DFT results

DFT-r2SCAN predicts that the (221) surface of MgMnB4 in Cmmm has a work function of 4.5 eV.
r2SCAN with independent particles and HSE06's gap, at long wavelengths gives RbTe2O6 in R-3m (gap: HSE06, wavelength: 589, thickness: 500) a long-wave refractive index by independent particles of 2.23 and a long-wave birefringence by independent particles of 0.261.
r2SCAN+rVV10 gives K2PdP2 in Cmcm a density of 3.19 g/cm³, an energy above competing phases of -64 meV/atom and a cohesive energy of 3.30 eV/atom. In the lab, it shows a density of 3.142 g/cm³ (K2PdAs2 type, X-ray).
DFT-HSE06 predicts that Be5Ge2N10Si3 in P-4m2 has a volume of 9 Å³/atom.